Simulation summary

Formula, Case, Functional, Remark, Core-level Ru 3d5/2 binding-energy shift (relative to the substrate's own line) [eV]
clean RuAl(110), "surface Ru atom (bonded to 6 Al and 4 Ru, and to In of the adsorbate; level with the adsorbate-free surface's top heavy atom; one of 2 alike) beside reacted InMe3 (split into CH3In (on Al and Ru) and 2 × CH3 (on Al and Ru)), coverage 1.00 × 10¹⁴ cm⁻²", PBEsol ΔSCF on r²SCAN+rVV10 geometries, "its lab check passed, but had no case like this; other products may be lower", -0.02